* freestanding (001)-oriented HfO$_2$ thin film 6 cation layers thick, cut from the ferroelectric orthorhombic Pca2_1 phase, polar axis c, with 2 × (O replaced by 2 F) on each face per 26 Å² cell, faces named by its polarization as cut: r²SCAN+rVV10 (remark: not checked against measurements; the film left that phase as it relaxed, and what it became depends on the search) surface excess stress per side of the slab, parallel to the 5.01 Å cell axis (negative if compressive) -6.75 N/m, excess stress per surface transverse to the 5.01 Å cell edge (positive values tensile) -6.03 N/m, abs. excess shear stress (per face, along the 5.01 Å cell axis) 0.02 N/m